crystal  symmetry  system  method  result  measured
SrGa₂O₄  P2₁/m  -  PBEsol  εs 13.3  SrGa2O4 (phase not stated): static permittivity 9.2 (ceramic, at microwave frequency, sintered at 1275 C)
IrCo₂GeSi₂  P4mm  -  MS-PBEl  cell volume per atom 11.8 Å3/atom  -
ScAuIn5  P4/mmm  -  r2SCAN  near-Fermi-level density of states (DOS, window half-width ≈ 0.2 eV) 0.441 states/eV per atom  -
MnS2  P-3m1  -  rVV10  net magnetization 0.98 μB/atom  -
LaRuSi₃  Fmm2  -  SOGGA  cell volume per atom 17.5 Å3/atom  -
cubic Ca₂Si  -  ε_[001] = +1.5%, uniaxial  M05  calculated lowest direct band-gap energy E_dir 1.707 eV  unstrained Ca2Si (Pnma): band gap 0.9 eV (298 K, from conductivity slope or optical absorption edge, not stated which)
Ba2GeTe4  P21/m  -  SCAN+rVV10  cell volume per atom 37.9 Å3/atom  -
BaSr₃H₄As₄  Imm2  -  r2SCAN  calculated bandgap 1.26 eV  -
Mg3SeS2  Cmcm  -  DD-PBE0  calculated bandgap 4.38 eV  -
NaAlAsH  P63mc  at 3 GPa  PET-MAD-S 1.6 (machine-learned potential)  cell volume per atom 17.3 Å3/atom  -
InAl6P6As  R3m  -  LDA  cell volume per atom 21.0 Å3/atom  -
Mg₂La₂Ag₂Si₃Ge  C2  -  r2SCAN  near-Fermi-level density of states (DOS, window half-width ≈ 0.2 eV) 0.402 states/eV per atom  -